- baddeleyite-type hafnium dioxide, niobium–vacancy complex (Nb<sub>Hf</sub>–V<sub>O</sub>), charge -2, spin 1/2, on the O site with 4 Hf at a mean 2.20 Å, about C1 symmetry, nucleus: Nb with 6 O at 2.08 to 2.36 Å, part of the defect and with the most spin: PBEsol on HSE06 geometries (remark: transition-metal guests' couplings missed their lab check; the orbital term is left out, and may be large) axial part (A∥ − A<sub>iso</sub>)/2 of the niobium-93 hyperfine tensor -65.8 MHz